compound  symmetry  case  functional  remark  isotropic ¹⁷⁷Hf hyperfine coupling a [MHz]  axial ¹⁷⁷Hf hyperfine coupling b (A∥ = a + 2b) [MHz]
monoclinic HfO2  P21/c  S on O's site next to interstitial F, charge 0, spin 1/2, on the O site with 3 Hf at a mean 2.08 Å, about C1 symmetry, nucleus: Hf with 7 O at 2.04 to 2.24 Å, 4.08 Å from the atom with the most spin  DD-PBE0 on HSE06 geometries  this charge is never the stable one; the isotropic part lacks core polarization  12.5  2.15